DFT results

trigonal Al<sub>2</sub>GaSb<sub>3</sub> (P3m1), Cd incorporated on the Al sublattice (site 1 of 2), 1 out of 8; r²SCAN; substitutional energy: 0.84 eV
Lu4S5O (C2); r²SCAN; density ρ: 6.721 g/cc; mean nearest-neighbour distance: 2.456 Å; cell length a: 11.42 Å; cell parameter along the b axis: 6.462 Å; cell length c: 6.793 Å; angle β between the conventional lattice vectors a and c: 120.3 deg
(100)-oriented orthorhombic ordered Si<sub>0.5</sub>Ge<sub>0.5</sub> surface (Pmma), 11.9 Å layer with hydrogen surface passivation; revPBE; calculated minimum direct band gap: 1.114 eV
rhombohedral Sn<sub>2</sub>CGe (R3m); PBE+D3(BJ); average DOS within approximately ±0.2 eV of the Fermi level: 0.174 states/eV per atom